Compound & System & Method & Remark & ΔE$_{form}$ (ref. Co(s), CH$_{4}$(g), H$_{2}$O(g), H$_{2}$(g)) [eV] \\
\hline
Co(CO)$_{2}$* on Al/Co-terminated CoAl(110) precovered with 6.6 CO/nm² & A = 0.91 nm² & rev-vdW-DF2 & this method missed its lab check on clean surfaces; the program warned about an electronic state; the layer rearranges into a higher form than its reference, and a lower one may exist & 3.37 \\